DFT results

With DFT (r2SCAN), we obtain for Bi substituting for Ta in TiTaNb2N4 (space group P3m1) (1 in 4) a ΔE$_{sub}$ of 7.54 eV.
Calculations on Cl replacing Se (site 1 of 3) in Ga$_3$InSSe$_3$ (space group P3m1) (1 in every 12 substituted) with PBE+D3(BJ) yield a ΔE$_{sub}$ of 0.52 eV.
Calculations on Ni replacing Si in LaRu$_2$Si$_2$ (space group I4/mmm) (1 in every 10 substituted) with DFT (PBEsol) yield a ΔE$_{sub}$ of 2.75 eV.
Calculations on Sn replacing Ga (site 2 of 3) in AsGa$_3$P$_2$ (space group P2$_1$) (1 in every 12 substituted) with DFT (PBE) (remark: doubtful: it includes the strain energy of another functional's geometry) yield a ΔE$_{sub}$ of 1.47 eV.
With SevenNet-0 (machine-learned potential), we obtain for Bi replacing Ge in GeLiO$_5$Ta (space group C2/c) (1 in every 4 substituted) a ΔE$_{sub}$ of 3.15 eV.
Calculations on C replacing N (site 2 of 3) in ordered Sc$_{0.75}$In$_{0.25}$N (space group Fmmm) (1 in every 16 substituted) with SevenNet-l3i5 (machine-learned potential) yield a ΔE$_{sub}$ of 2.52 eV.
Calculations on In replacing Ge (site 2 of 6) in ordered Ge$_{0.75}$Si$_{0.25}$ (space group P3m1) (1 in every 24 substituted) with rVV10 (remark: doubtful: it includes the strain energy of another functional's geometry) yield a ΔE$_{sub}$ of 0.79 eV.
With PET-OMat-S (machine-learned potential), we obtain for Sn replacing Bi (site 1 of 3) in BiTe (space group P-3m1) (1 in every 18 substituted) (remark: doubtful: it includes the strain energy of another functional's geometry) a ΔE$_{sub}$ of -0.23 eV.
Calculations on As replacing Te (site 4 of 6) in Mo$_3$Se$_2$Te$_6$W (space group P3m1) (1 in every 18 substituted) with DFT (LDA) (remark: doubtful: it includes the strain energy of another functional's geometry) yield a ΔE$_{sub}$ of 0.49 eV.
With r2SCAN+rVV10, we obtain for As replacing Se in SeTeW (space group P6$_3$mc) (1 in every 8 substituted) (remark: doubtful: it includes the strain energy of another functional's geometry) a ΔE$_{sub}$ of 1.39 eV.
Calculations on Ga substituting for Ge in Cd3GeS4 (space group R3m) (1 in 4) with PET-OMAD-S (machine-learned potential) yield a ΔE$_{sub}$ of -0.22 eV.
Calculations on Si replacing Ca in CaF$_4$Mg (space group P4/mmm) (1 in every 4 substituted) with DFT (PBE) yield a ΔE$_{sub}$ of 6.86 eV.